Calculated properties

Q: What does scalar-relativistic MP2 give for a neutral O atom interacting with a neutral Te atom in vacuum (lowest electronic state found, classical scattering, repulsive part of the potential, vs. center-of-mass energy) (remark: not checked against measurements)?
A: The σ_m at 100 eV is 3.15 Å², the σ_m at 300 eV is 1.88 Å², the σ_m at 1000 eV is 0.914 Å² and the σ_m at 3000 eV is 0.416 Å².

Q: What does r²SCAN give for heavily gallium-doped 4H-SiC (P6_3mc) with 1.56% carbon-site substitution (7.6×10²⁰ cm⁻³) (periodically repeated neutral dopants, h site coordinated by 4 Si, r2SCAN lattice constants of the pristine host, site symmetry 3m, no SOC) (remark: not checked against measurements; another form is close in energy, and other methods may prefer it)?
A: The calculated mean energy of the second-lowest minority-spin impurity band in the gap (above the valence band edge) is 1.22 eV, the calculated bottom of the second-lowest minority-spin impurity band in the gap (above the valence band edge) is 0.95 eV, the calculated top of the second-lowest minority-spin impurity band in the gap (above the valence band edge) is 1.43 eV, the filling of the second-lowest minority-spin impurity band in the gap is 50 %, the share on Ga of the second-lowest minority-spin impurity band in the gap is 31 % and the 2nd-lowest minority-spin in-gap IB weight on Ga's neighbors is 25 %.

Q: What does r²SCAN+rVV10 give for an adatom of Cl on free-standing monolayer 1T-HfSe2?
A: The most stable charge state for E_F at midgap is -1 e.

Task: estimate the PBE0-D3(BJ)//ωB97X-D3(BJ) result for the encounter complex of RhCl(CO) and CH₃CH₂I en route to the oxidative-addition product Rh(C₂H₅)ClI(CO) in the gas phase (S = 1) (remark: not checked against measurements).
Answer: ΔH(298 K) relative to separated reactants -72.8 kJ/mol

Task: estimate the HSE06 result for Lu3Ir2Ge3 [Cmcm] (r2SCAN structure, axes a < b < c).
Answer: product of bulk resistivity and electron mean free path for current along a, with constant mean free path 17.2 ×10⁻¹⁶ Ω m², ρλ along the b axis at constant λ 38.2 ×10⁻¹⁶ Ω m², ρ₀λ product along c (constant mean free path approximation) 30.9 ×10⁻¹⁶ Ω m² and resistivity times electron mean free path (same λ for all states, from the directional mean of the conductivity) 25.7 ×10⁻¹⁶ Ω m²

Task: estimate the PBEsol result for wurtzite AlN with Mg and Hf substituting for 12.5% and 12.5% of all cations, respectively, and occupying entire [0001] cation columns (unstrained single-domain Al₃₆Mg₆Hf₆N₄₈ supercell) (remark: not checked against measurements).
Answer: piezoelectric constant e33 2.14 C/m², piezoelectric constant e31 -0.75 C/m², piezoelectric constant e15 -0.29 C/m² and effective thin-film piezoelectric coefficient e31,f -1.69 C/m²

Task: estimate the rev-vdW-DF2 result for the elementary step CH₃C(CH₂)N* + * → CH₃CN* + CH₂* on Cu(111) (remark: not checked against measurements).
Answer: energy of reaction with all species adsorbed separately 1.09 eV

Task: estimate the PBEsol on HSE06 geometries result for a vacancy of O in HfO2 [Pca21] (charge -1, spin 1/2, on the O site with 4 Hf at a mean 2.18 Å, about C1 symmetry) (remark: the electron may be partly the host's own).
Answer: combined contribution of all hafnium atoms to the net spin magnetisation 0.69 electrons and combined contribution of all oxygen atoms to the net spin magnetisation 0.31 electrons

Q: What does RPBE ΔSCF on r²SCAN+rVV10 geometries give for an N atom (bonded to 2 C and Si) of intact adsorbed SiH(NMe2)3 on clean Rh(111) surface (at a coverage of 1.01/nm²) (remark: not checked against measurements; partly dissociated, with a bond stretched by over 18%; at best metastable, as a reacted form is lower)?
A: The N 1s binding energy shift with respect to N bound to 2 C and one Si in gaseous tris(dimethylamino)silane after addition of the adsorbate-free substrate's work function is -0.84 eV.

Task: estimate the HSE06 on r²SCAN geometries result for an In atom (bonded to 4 O; 3.78 Å from the defect) at an O vacancy (charge 0; the missing O was bonded to 1 In and 2 Ga; nearest metals Ga at 1.6 Å, In at 2.2 Å, Ga at 3.1 Å, Ga at 3.7 Å and In at 3.8 Å) in a-InGaO (In:Ga = 1:1) (remark: such values missed their lab check, which had only other elements; a learned potential made the glass).
Answer: ¹¹⁵In NQCC (C_Q) -169 MHz

Q: What does RPBE ΔSCF on r²SCAN+rVV10 geometries give for a C atom (bonded to 3 H and In; one of 3 alike) of intact adsorbed InMe3 on TiN(111) slab capped by a complete O plane in place of the next N plane, with one O–H bond per three capping O atoms (at a coverage of 1.08/nm²) (remark: not checked against measurements; an idealized termination; the hole is probably overscreened in this small cell)?
A: The C 1s CLS (ref.: C bonded to 3 H and In in InMe3 gas, WF of adsorbate-free surface added) is -1.85 eV.

Task: estimate the scalar-relativistic r²SCAN result for an isolated pair of neutral Te and Tl atoms (lowest electronic state found).
Answer: highest occupied orbital eigenvalue ε_H at 0.4 Å -4.32 eV, highest occupied orbital eigenvalue ε_H at 0.45 Å -3.96 eV, highest occupied orbital eigenvalue ε_H at 0.5 Å -3.75 eV, highest occupied orbital eigenvalue ε_H at 0.6 Å -4.27 eV, highest occupied orbital eigenvalue ε_H at 0.7 Å -1.86 eV and highest occupied orbital eigenvalue ε_H at 0.8 Å -1.72 eV

Task: estimate the r²SCAN result for WSi2 [I4/mmm] (C11b structure, in shear on (013) along [100], other stresses relaxed).
Answer: relative volume change at 1.4% shear strain 0.0 %, relative volume change at 3.5% shear strain 0.1 %, relative volume change at 7% shear strain 0.4 %, relative volume change at 10.5% shear strain 1.0 %, relative volume change at 14% shear strain 1.7 % and relative volume change at 17.5% shear strain 2.7 %

Q: What does HSE06 give for SrHg2 [Imma] (r2SCAN structure, axes a < b < c)?
A: The average Fermi velocity is 7.56 ×10⁵ m/s.

Task: estimate the rev-vdW-DF2 with HSE06 band edges result for Ru on Sr's site in cubic SrTiO3 [Pm-3m] (with the pure elements as reservoirs) (remark: not checked against measurements).
Answer: defect formation enthalpy with the Fermi energy at midgap 7.16 eV and stable charge state q at midgap E_F 2 e

Q: What does PBE0-D3(BJ)/SMD//B3LYP-D4 give for Ge–O bond cleavage in GeF₃-OSiH₃ (a cluster model of SiGe oxide) by H₃PO₄ in aqueous solution (3 additional explicit water molecules, 1 M etchant, associative mechanism) (remark: this method missed its lab check; the change with temperature is unreliable)?
A: The log10 of the pseudo-first-order Eyring rate constant per bond in s⁻¹ at 80 °C and 1 mol/L etchant is 5.7 and the log10 of the pseudo-first-order Eyring rate constant per bond in s⁻¹ at 160 °C and 1 mol/L etchant is 5.8.